At the DFT (LDA) level, Sr2SO (P4/mmm) (remark: doubtful: the cell and its end members may not have kept one structure) shows an enthalpy of mixing ΔH_mix from the Fm-3m end members SrO and SrS of 274.7 meV per atom.